Computed values

| Crystal | Case | Method | Remark | Result |
|---|---|---|---|---|
| thermally activated ALD of MoSi2 on the silicon-terminated (10-11) plane of its hexagonal form, dosing MoF6 and then SiH3Cl | doses: 10 Pa for 2 s then 100 Pa for 10 s, with 5 s purges | a mean-field microkinetic model on optB88-vdW//rev-vdW-DF2 (worse than guessing on published processes) | this model missed its lab check; some by-products' volatility is assumed; saturation is unsure, as dense layers rebuild the surface; self-limited growth; the amount may depend on the film's assumed reach | net Mo atom uptake per ALD cycle at 400 °C 15 atoms/nm²; net Si atom uptake per ALD cycle at 400 °C 30 atoms/nm² |
| electron-impact ion-pair formation from gas-phase AsH2(SiH3) giving rearranged AsH(SiH3)⁺ and H⁻ | - | ωB97M-V//ωB97X-D3(BJ) | not checked against measurements | thermochemical threshold at 0 K 10.35 eV |